compound, case, functional, remark, transition-state Mo–Cl bond length for the bond being broken [Å], "ν‡ (magnitude of the imaginary frequency, fixed slab) [1/cm]", Bader charge on the adsorbate in the transition state (net) [e], ZPE(TS) − ZPE(reactant state) [eV]
dissociation step MoO(HCl)(NH2)Cl(ad) → MoO(NH2)Cl(ad) + HCl(ad) on β-Mo2N(001) with mixed Mo/N termination, -, rev-vdW-DF2, -, 3.69, 46, -0.88, -0.01
dissociation of adsorbed MoCl4 into adsorbed MoCl3 and Cl on H-precovered Mo(110) (5.3 H atoms per nm²), supercell area of 1.12 nm², rev-vdW-DF2, "the barrier may be too low, as DFT didn't follow the whole path", 3.27, 106, -1.69, -0.01